Computed values

1. m-zirconia, Si–Si defect pair (Si_Zr–Si_Zr), charge +1, spin 1/2, about C1 symmetry, nucleus: O with 2 Si at 1.66 to 1.88 Å and 1 Zr at 2.37 Å, 4.26 Å from the atom with the most spin: DD-PBE0 on HSE06 geometries (remark: the sign means little, as η is near 1) eQV_zz/h at the ¹⁷O nucleus -4.22 MHz
2. bixbyite indium oxide (#206), N interstitial, charge +2, spin 1/2, about C1 symmetry, nucleus: O with 1 N at 1.34 Å and 2 In at 2.27 to 2.32 Å, 1.34 Å from the atom with the most spin: r²SCAN on HSE06 geometries eQV_zz/h at the ¹⁷O nucleus -11.2 MHz, spin-up minus spin-down electron count in the atom's Voronoi cell 0.155 electrons